Calculated properties

## hydroxylated monoclinic ZrO2(-111), with 4.5 bridging OH per nm², reaction O-H* + Hf(NMe2)4 → O-Hf(NMe2)3* + HNMe2 (Hf(NMe2)4 = tetrakis(dimethylamido)hafnium) at a full inhibitor layer of butylphosphonic acid (bound by BuPO3H2 + OH* → PC4H10O3* + H2O; 4.5 per nm²), less one molecule per cell,, 1.33 nm² cell, gas at 10 Pa
transition-state theory on optB88-vdW//r2SCAN+rVV10 results
remark: not checked against measurements; a higher saddle may lie on the way; an unconfirmed saddle; the reference layer relaxed to a lower form; the separated products may be too high; with estimated vibrations
log10 of the net turnover frequency in s⁻¹ at 150 °C, neglecting competing reactions: -15.0
log10 of the net turnover frequency in s⁻¹ at 250 °C, neglecting competing reactions: -13.7
log10 of the net turnover frequency in s⁻¹ at 350 °C, neglecting competing reactions: -12.8